Simulation summary

## NaLuS2 in R-3m
GGA-PBEsol results
remark: without LO-TO splitting
top zone-centre optical mode: 283 1/cm

## tetragonal ZnPt2Y3 in P4/mmm, tetragonal
GGA-PBEsol results
remark: without LO-TO splitting
top zone-centre optical mode: 195 1/cm

## monoclinic SnPb3Se3S in Cm, monoclinic
GGA-PBEsol results
bulk modulus K: 55 GPa

## triclinic CuC2NH2I in P-1, triclinic
PBEsol+D3 results
formation enthalpy: -0.09 eV/atom